{"compound": "intermetallic Mn5Rh", "space_group": "P-62m, no. 189", "system": "(10-10) slab, 15.1 Å slab", "method": "OFR2", "remark": "doubtful: it includes the strain energy of another functional's geometry", "surface energy [J/m²]": 3.33}
{"compound": "ordered Ga0.2Al0.8N", "space_group": "Immm, no. 71", "system": "(001) slab, 14.4 Å slab", "method": "PBEsol", "surface energy [J/m²]": 3.30}
{"compound": "intermetallic Sr2MgBi2", "space_group": "Cmc2_1, no. 36", "system": "(100) slab, 9.7 Å slab", "method": "LDA", "remark": "doubtful: it includes the strain energy of another functional's geometry", "surface energy [J/m²]": 0.76}
{"compound": "intermetallic Ba4Mg5La", "space_group": "P4/mmm, no. 123", "system": "(110) slab, 8.9 Å slab", "method": "HSE06", "remark": "doubtful: it includes the strain energy of another functional's geometry", "surface energy [J/m²]": 0.48}
{"compound": "Ag3PTe4", "space_group": "Pmn2_1, no. 31", "system": "(110) slab, 11.3 Å slab", "method": "GAM", "remark": "doubtful: it includes the strain energy of another functional's geometry", "surface energy [J/m²]": 0.08}
{"compound": "CdPb3S2Se2", "space_group": "R-3m, no. 166", "system": "(10-10) slab, 3.6 Å slab", "method": "r2SCAN", "surface energy [J/m²]": 0.42}
{"compound": "intermetallic Fe2Mo", "space_group": "P6_3/mmc, no. 194", "system": "(10-10) slab, 4.0 Å slab", "method": "EAM (force field)", "surface energy [J/m²]": 2.17}
{"compound": "iron silicide (FeSi2)", "space_group": "P4/mmm, no. 123", "system": "(001) slab, 10.2 Å slab", "method": "TM", "remark": "doubtful: it includes the strain energy of another functional's geometry", "surface energy [J/m²]": 2.45}